DFT results

GaAl₂As₃ (space group No. 8), neutral As-site vacancy (site 1 of 6), 36-atom supercell, referenced to the pure elements by DFT (LDA) (remark: doubtful: it includes the strain energy of another functional's geometry) → E_f 4.03 eV
orthorhombic indium(II) sulfide, neutral S self-interstitial, 32-atom host supercell, In-rich regime by DFT-PBE (remark: doubtful: it includes the strain energy of another functional's geometry) → E_f 2.62 eV
Li₆ZnO₄ (space group No. 137), neutral O-site vacancy, 44-atom supercell, referenced to the pure elements by MACE-MPA-0 (machine-learned potential) → E_f 5.50 eV
MgCdZnTe3 (space group P3m1), neutral Cd vacancy, 24-atom cell, from the pure elements by MACE-MPA-0 (machine-learned potential) → E_f 1.74 eV
In₃GaP₂As₂ (space group No. 156), neutral In-site vacancy (next to 4 P), 32-atom supercell, referenced to the pure elements by DFT-r2SCAN (remark: doubtful: it includes the strain energy of another functional's geometry) → E_f 4.40 eV
AlVC₂ (space group No. 156), neutral Al antisite on the vanadium site (5-fold site), 32-atom supercell, referenced to the pure elements by r2SCAN+rVV10 (remark: doubtful: it includes the strain energy of another functional's geometry) → E_f 0.89 eV
In₂Ga₃Al₂As₇ (space group No. 1), neutral As-site vacancy (next to 3 Al and 1 In), 28-atom supercell, referenced to the pure elements by SevenNet-l3i5 (machine-learned potential) → E_f 2.95 eV
Al₂PAs (space group No. 166), neutral Al antisite on the P site, 52-atom supercell, referenced to the pure elements by DFT-r2SCAN (remark: doubtful: it includes the strain energy of another functional's geometry) → E_f 2.06 eV
AlBSb₂ (space group No. 160), neutral Sb-site vacancy (next to 3 Al and 1 B), 28-atom supercell, referenced to the pure elements by DFT-r2SCAN → E_f 1.61 eV
sphene (calcium titanosilicate) (space group No. 15), neutral Ti antisite on the Si site, 32-atom supercell, referenced to the pure elements by MACE-MPA-0+D3(BJ) (machine-learned potential) → E_f 0.05 eV
CuPt-type InGaAs₂, neutral In-site vacancy, 28-atom supercell, referenced to the pure elements by DFT-r2SCAN (remark: doubtful: it includes the strain energy of another functional's geometry) → E_f 3.46 eV
IrCuAl₂ (space group No. 67), neutral Cu antisite on the Ir site, 32-atom supercell, referenced to the pure elements by MACE-MPA-0 (machine-learned potential) → E_f 2.03 eV
Fe₇Ni (space group No. 65), neutral Ni-site vacancy, 32-atom host supercell, Ni-rich regime by PET-OMat-S (machine-learned potential) → E_f 1.95 eV
TaW₃Se₄Te₄ (space group No. 156), neutral Te antisite on the Se site (site 1 of 4), 36-atom supercell, referenced to the pure elements by PET-MAD-S 1.6 (machine-learned potential) (remark: doubtful: it includes the strain energy of another functional's geometry) → E_f 0.71 eV
Ge₃Si (space group No. 8), neutral Ge-site vacancy (site 6 of 9), 36-atom host supercell, Ge-rich regime by MACE-MPA-0 (machine-learned potential) → E_f 2.19 eV
Mo₂S₂SeTe (space group No. 156), neutral Mo-site vacancy (next to 3 S and 3 Se), 24-atom supercell, referenced to the pure elements by DFT (LDA) (remark: doubtful: it includes the strain energy of another functional's geometry) → E_f 5.81 eV